DFT results

Calculations on a (0001) surface slab of Ir2In3 (t ≈ 11 Å, outermost In atoms replaced with Ga) with HSE yield a computed band gap of 0.0 eV.